We ran HSE12 on the (110) surface of tetragonal Ti5Ru4Rh in #123 (film thickness 4.3 Å) (remark: doubtful: it includes the strain energy of another functional's geometry) and found that its γ_surf is 2.66 J m⁻².
We ran WC on the (101) surface of tetragonal VPt4 in #87 (film thickness 9.8 Å) (remark: doubtful: it includes the strain energy of another functional's geometry) and found that its γ_surf is 2.76 J m⁻².
We ran MACE-MPA-0 (machine-learned potential) on the (110) surface of tetragonal MgZr2Ti in #123 (film thickness 6.4 Å) and found that its γ_surf is 1.28 J m⁻².
We ran r2SCAN on the (001) surface of monoclinic Bi3GaO6 in #14 (film thickness 4.1 Å) (remark: doubtful: the cell's symmetry or starting geometry may have kept it from a lower structure) and found that its γ_surf is 0.83 J m⁻².
We ran HSE06 on the (100) surface of tetragonal Rb3O4F in #139 (film thickness 8.1 Å) (remark: doubtful: it includes the strain energy of another functional's geometry) and found that its γ_surf is 0.14 J m⁻².
When the (11-20) surface of Sc2TeSe in R-3m (13.8 Å film) is calculated with PBEsol, the γ_surf is 0.88 J m⁻².
We ran SevenNet-0 (machine-learned potential) on the (010) surface of monoclinic HfZrN2 in #12 (film thickness 4.7 Å) and found that its γ_surf is 2.08 J m⁻².
We ran PET-OMat-S (machine-learned potential) on the (11-20) surface of rhombohedral BaMoF6 in #166 (film thickness 11.2 Å) and found that its γ_surf is 0.16 J m⁻².
We ran PBEsol on the (010) surface of orthorhombic NiGe (film thickness 5.1 Å) and found that its γ_surf is 1.67 J m⁻².
When the (100) surface of monoclinic Ru2Co3 in #12 (film thickness 10.9 Å) is calculated with HSE06 (remark: doubtful: it includes the strain energy of another functional's geometry), the γ_surf is 2.35 J m⁻².
We ran PET-MAD-S 1.6 (machine-learned potential) on the (010) surface of monoclinic AgGeSiP3 in #8 (film thickness 3.8 Å) and found that its γ_surf is 0.60 J m⁻².
We ran r2SCAN+rVV10 on the (010) surface of monoclinic ScPb2BiO6 in #14 (film thickness 11.7 Å) and found that its γ_surf is 1.19 J m⁻².
When the (010) surface of monoclinic MgAg5Ga6 in #12 (film thickness 8.8 Å) is calculated with HSE06 (remark: doubtful: it includes the strain energy of another functional's geometry), the γ_surf is 0.69 J m⁻².
We ran PBEsol on the (11-20) surface of CoPtGe4 in R-3m (4.1 Å film) and found that its γ_surf is 1.11 J m⁻².
We ran r2SCAN on the (11-20) surface of rhombohedral Ge3Si6C in #160 (film thickness 3.7 Å) and found that its γ_surf is 0.80 J m⁻².
We ran PBEsol+D3(BJ)-ATM on the (001) surface of orthorhombic Ca2SiS4 in #70 (film thickness 11.2 Å) and found that its γ_surf is 0.63 J m⁻².
When the (10-10) surface of Hf3Zr3GaBi2 in P-62m (13.2 Å film) is calculated with r2SCAN, the γ_surf is 1.49 J m⁻².
When the (001) surface of cubic HfPo in #225 (film thickness 11.9 Å) is calculated with PBEsol+SOC (remark: doubtful: it includes the strain energy of another functional's geometry), the γ_surf is -0.98 J m⁻².
We ran LDA on the (11-20) surface of hexagonal CoO in #186 (film thickness 8.6 Å) (remark: not the ground state; doubtful: it includes the strain energy of another functional's geometry) and found that its γ_surf is 1.51 J m⁻².
We ran PBEsol on the (101) surface of tetragonal BaIr2Sn2 in #139 (film thickness 8.3 Å) and found that its γ_surf is 1.02 J m⁻².
We ran r2SCAN on the (10-10) surface of hexagonal Sc8Te in #189 (film thickness 7.2 Å) and found that its γ_surf is 1.41 J m⁻².
When the (10-10) surface of hexagonal Sc3IrGa5 in #189 (film thickness 5.7 Å) is calculated with PET-MAD-S 1.6 (machine-learned potential), the γ_surf is 1.62 J m⁻².
When the (0001) surface of 9R Li (film thickness 5.0 Å) is calculated with r2SCAN, the γ_surf is 0.53 J m⁻².
When the (101) surface of tetragonal Ag9Cu in #83 (film thickness 10.1 Å) is calculated with r2SCAN+SOC (remark: doubtful: it includes the strain energy of another functional's geometry), the γ_surf is 1.14 J m⁻².